DFT results

## clean Mo(110) vs. methylated amorphous SiO$_{2}$ as a proxy for SiOCH, with Si-CH$_{3}$ and OH densities of 2.8 and 1.4 nm⁻², initial uptake of bis(ethylcyclopentadienyl)ruthenium after the inhibitor aniline (100 Pa; a full layer wherever it stays), precursor partial pressure 10 Pa
transition-state theory on optB88-vdW//r²SCAN+rVV10 (no better than guessing on published processes) results
remark: r2SCAN+rVV10 missed its lab check on sticking probabilities; first steps on ideal surfaces, not a film's selectivity; one patch of a glass that a learned potential made; the limits are for a further step that takes 1 s or no time; the slab may have a lower form; this approach missed its lab check on selectivity; uptake on SiOCH is rough
lower bound on the orders of magnitude by which uptake is faster on Mo(110) than on SiOCH at 150 °C: -17.6
lower bound on the orders of magnitude by which uptake is faster on Mo(110) than on SiOCH at 250 °C: -12.2
lower bound on the orders of magnitude by which uptake is faster on Mo(110) than on SiOCH at 350 °C: -11.1
upper limit of the log10 uptake-rate ratio Mo(110)/SiOCH at 150 °C: -5.1
upper limit of the log10 uptake-rate ratio Mo(110)/SiOCH at 250 °C: -5.1
upper limit of the log10 uptake-rate ratio Mo(110)/SiOCH at 350 °C: -5.1